{"formula": "BN", "sg": "F-43m", "case": "Zr on B's site, charge +1", "xc": "DFT (r2SCAN)", "Zr-N bond length (4 nearest N atoms) [Å]": 1.91, "Zr–N bond-stretching stiffness for each of the 4 N atoms closest to Zr [eV/Å²]": 28.3}
{"formula": "Mo self-diffusion along the coincidence interface of Mo(110) with Si-terminated 3C-SiC(111)", "case": "domain-matched at 6:5 surface unit cells, 19.5° twist, SiC carrying strains of 2.3% and 0.2%", "xc": "RPBE", "remark": "the same calculation in r2SCAN missed its lab check; an idealized interface", "V_Mo migration barrier along [-111] [eV]": 1.45, "V_Mo migration barrier along [1-12] [eV]": 1.87, "Mo self-interstitial migration energy along [-111] [eV]": 0.42, "Mo self-interstitial migration energy along [1-12] [eV]": 0.54}
{"formula": "the reaction IrO* → Ir* + O* on Ir(111)", "xc": "harmonic transition-state theory on rev-vdW-DF2", "remark": "this method missed its lab check on barriers; a much lower path may exist", "log10 k_fwd (s⁻¹) at 200 °C": -5.9, "log10 k_fwd (s⁻¹) at 300 °C": -2.7, "log10 k_fwd (s⁻¹) at 400 °C": -0.4, "log10 of the reverse rate constant in s⁻¹ at 300 °C, per site at unit coverages": 6.7}
{"formula": "gaseous TiCp(OH)", "case": "name: (cyclopentadienyl)(hydroxo)titanium", "xc": "binary-encounter-Bethe (BEB) theory on Hartree-Fock orbitals with an ωB97M-V threshold", "remark": "not checked against measurements; Hartree-Fock's electronic state may differ from DFT's", "electron-impact ionization rate constant (Maxwellian EEDF, T_e = 2 eV) [m³/s]": 9.8e-16, "electron-impact ionization rate constant (Maxwellian EEDF, T_e = 3 eV) [m³/s]": 5.3e-15, "electron-impact ionization rate constant (Maxwellian EEDF, T_e = 5 eV) [m³/s]": 2.7e-14, "electron-impact ionization rate constant (Maxwellian EEDF, T_e = 10 eV) [m³/s]": 1.2e-13}
{"formula": "La2Rh3Si5", "sg": "Ibam, orthorhombic", "case": "crystal structure from r2SCAN, cell edges c, a, b in order of increasing length", "xc": "r²SCAN + SOC", "⟨v_F⟩ [×10⁵ m/s]": 3.22}
{"formula": "HfZrO4", "sg": "Pc", "case": "Si on Hf's site, polar orthorhombic phase, Hf and Zr in alternate (001) planes, charge -1, spin 1/2, about C1 symmetry, nucleus: O with 1 Si at 1.70 Å, 1 Hf at 2.11 Å and 1 Zr at 2.26 Å, 1.7 Å from the atom with the most spin", "xc": "PBEsol on HSE06 geometries", "isotropic ¹⁷O HFCC [MHz]": -48.1, "¹⁷O dipolar hyperfine coupling T (A∥ = a_iso + 2T) [MHz]": -7.04, "¹⁷O C_Q [MHz]": 2.98, "N↑ − N↓ in the atom's Voronoi cell [electrons]": 0.048}
{"formula": "epsilon1-Cu3Ge", "sg": "Pmmn, orthorhombic", "case": "(110)-oriented top face, current direction [001], single-crystalline, specularity p = 0, a axis shorter than b", "xc": "r²SCAN + a Boltzmann size-effect model", "remark": "not checked against measurements; its bulk resistivity comes from a calculation that missed its lab check", "295 K resistivity of a square nanowire, 5 nm × 5 nm cross-section [μΩ-cm]": 33.6, "295 K resistivity of a square nanowire, 10 nm × 10 nm cross-section [μΩ-cm]": 21.3, "295 K resistivity of a square nanowire, 20 nm × 20 nm cross-section [μΩ-cm]": 15.0}
{"formula": "nitrided SiO2 on the polar faces of 4H-SiC", "case": "Si atom (bonded to 1 H at 1.74 Å and 4 C at 1.90 to 2.00 Å; bonded to the added H; 3.1 Å into the 4H-SiC from the interface at the Si face (0001) of 4H-SiC) at interstitial H (charge -1; 2.5 Å into the 4H-SiC from the interface at the Si face (0001) of 4H-SiC) in a stack", "xc": "HSE06 ΔSCF", "remark": "atoms' shifts narrowly missed their lab check; one small model of the interface; the frozen core made Si's shifts 12% too large in test molecules", "defect-induced shift in the Si 2p binding energy of the same atom [eV]": -0.61}
{"formula": "amorphous Al2O3 surface with an OH density of 7.2 nm⁻²", "case": "reaction O-H* + AlMe3 → O-AlMe2* + CH4 (AlMe3 = trimethylaluminium) at a full inhibitor layer of (dimethylamino)trimethylsilane (bound by SiMe3(NMe2) + H* → SiC3H9* + C2H7N; 2.7 per nm²), cell footprint 1.11 nm², gas pressure set to 10 Pa", "xc": "transition-state theory on ωB97M-V//r²SCAN+rVV10", "remark": "not checked against measurements; one patch of a glass that a learned potential made; the slab has a lower form; with estimated vibrations", "log10(r_net / s⁻¹) per site at 150 °C, competing reactions neglected": 1.0, "log10(r_net / s⁻¹) per site at 250 °C, competing reactions neglected": 0.4, "log10(r_net / s⁻¹) per site at 350 °C, competing reactions neglected": -0.1}
{"formula": "diamond cubic Si", "sg": "Fd-3m, cubic", "case": "B–S complex (B_{Si}–S_{Si}), charge 0, spin 1/2, about C3v symmetry, nucleus: Si with 4 Si at 2.35 to 2.36 Å, 3.41 Å from the atom with the most spin, mean of 3 alike", "xc": "PBEsol on HSE06 geometries", "remark": "probably depends on the cell's size", "N↑ − N↓ in the atom's Voronoi cell [electrons]": 0.018}
{"formula": "unsupported (111) nanosheet comprising 3 cationic layers of orthorhombic Pca21-HfO2", "case": "polarization along the c axis, (1×2) surface cell, 1 O²⁻ added to the positive side and 1 removed from the negative side per 90 Å²", "xc": "HSE06 on r²SCAN+rVV10 geometries", "remark": "not checked against measurements", "surface energy per unit area (mean of both faces) [J m⁻²]": 1.31, "total energy relative to the bulk m-phase (P21/c) [meV per cation]": 682.5, "parent-crystal ΔE vs. bulk monoclinic (P21/c) [meV per cation]": 72.4, "ΔE per added surface charge pair vs. the bare slab (ΔE < 0 is favorable) [eV]": 0.232, "E_vac at the face with positive polarisation charge referenced to E_vac at the face with negative polarisation charge [eV]": 0.23, "IE shift vs. bare film (from bulk E_v, avg. of both faces) [eV]": -0.03}
{"formula": "H⁻ formation from gaseous CH2FI by electron-induced ion-pair dissociation, leaving CHFI⁺", "xc": "r²SCAN-D4//ωB97X-D3(BJ)", "remark": "not checked against measurements", "0 K thermochemical limit for the reaction [eV]": 11.47}